formula	system	functional	result
AlMe2Cl adsorbed on zinc-blende ZnS(110), with one H2S for each top Zn, a third of them split into SH and H	coverage 0.82 per nm², intact	r2SCAN+rVV10	shortest bond from adsorbate Al to surface S 2.40 Å; shortest H···Cl hydrogen-bond distance (surface S-H donor) 2.19 Å; largest change in Al–Cl bond distance upon adsorption 0.104 Å; largest change in Al–C bond distance upon adsorption 0.017 Å
AlMe3 adsorbed on a free monolayer of WS2	coverage 0.72 per nm², intact	r2SCAN+rVV10	shortest bond from adsorbate Al to surface S 2.86 Å